Al<sub>2</sub>TeS<sub>2</sub> in I4<sub>1</sub>md by hybrid DFT (HSE06) -> calculated band gap 3.5 eV
defect chalcopyrite ZnGa2Te4 in I-4 by r²SCAN+rVV10 -> calculated band gap 1.4 eV [experiment: band gap = 1.35 eV (defect chalcopyrite, 298 K)]